Computed values

Task: estimate the PET-OMat-S (machine-learned potential) result for intermetallic Fe₃MnNi₁₂ (P4/mmm).
Answer: bulk modulus 166 GPa

Q: What does rev-vdW-DF2 give for ClI₃Mo (P6₃mc)?
A: The largest spin moment on one atom is 1.479 μB.

Task: estimate the HSE06 result for the copper gallium telluride CuGa₂Te₄ (P4̄2m).
Answer: density of states within about 0.2 eV of the Fermi level 0.414 states/eV per atom, shear modulus (Hill average) 11.96 GPa, Young's modulus (Hill average) 32.25 GPa, energy relative to the Fmm2 structure 2.39 meV/atom, Poisson's ratio (Hill average) 0.348 and longitudinal speed of sound in a polycrystal 2.996 km/s

Task: estimate the GGA-PBEsol result for Zr3PdNiCuAl3 (P-6) (+0.75% biaxial strain in the (11-20) plane).
Answer: volume 16.5 Å³/atom

Q: What does rMS-RPBEl give for Hf₃Se₃Te₅Zr (P3m1) (under an applied pressure of 3 GPa)?
A: The density of states within about 0.4 eV of the Fermi level is 0.252 states/eV per atom.

Task: estimate the PBEsol+SOC result for intermetallic WPt₅ (P4/mmm) (under an applied pressure of 16 GPa).
Answer: density of states within about 0.2 eV of the Fermi level 1.035 states/eV per atom

Q: What does r²SCAN give for intermetallic Ni₄Sn (R3̄m)?
A: The volume is 13.2 Å³/atom.

Q: What does r²SCAN give for AsSbSc₂ (R3̄m)?
A: The density is 5.186 g/cm³ and the mean distance to the nearest neighbour is 2.804 Å.

Task: estimate the r²SCAN result for β-Li₃O₄Ta (-1% strain applied along the [100] axis) (remark: doubtful).
Answer: hole mass (harmonic mean over directions) 1.858 m_e

Q: What does PET-OMat-S (machine-learned potential) give for intermetallic Ca₂MgAu₄Ga₃ (P4̄m2)?
A: The volume is 21.4 Å³/atom.

Q: What does PET-OMat-S (machine-learned potential) give for intermetallic Au₁₅AgSn₄ (P4/mmm) (keeping the Pd₁₅AgSn₄ lattice)?
A: The elastic constant C44 is 28.60 GPa, the Poisson's ratio (Hill average) is 0.454, the longitudinal speed of sound in a polycrystal is 3.912 km/s, the transverse speed of sound in a polycrystal is 1.141 km/s and the elastic Debye temperature is 152.6 K.

Q: What does LDA+U give for the potassium lanthanum titanium oxide KLaTi₂O₆ (Fm3̄m)?
A: The shear modulus (Hill average) is 119.3 GPa, the Young's modulus (Hill average) is 299.7 GPa, the energy relative to the Amm2 structure is 54.87 meV/atom, the Poisson's ratio (Hill average) is 0.256 and the longitudinal speed of sound in a polycrystal is 8.261 km/s.

Task: estimate the HLE16 result for Na2LiWO3H3 (R3).
Answer: mean electron effective mass 3.75 m_e

Task: estimate the rSCAN result for intermetallic Hf₆NiGa₂ (P6̄2m).
Answer: density of states within about 0.2 eV of the Fermi level 0.941 states/eV per atom

Q: What does MACE-MPA-0 (machine-learned potential) give for the iron gallium nitride Fe₃GaN (Cmcm)?
A: The lowest optical phonon at the zone centre (negative if imaginary) is 78.61 cm⁻¹.

Task: estimate the rSCAN result for Nb3W3Ga2 (R32) (+1.5% biaxial strain in the (11-20) plane).
Answer: density of states within about 0.2 eV of the Fermi level 0.968 states/eV per atom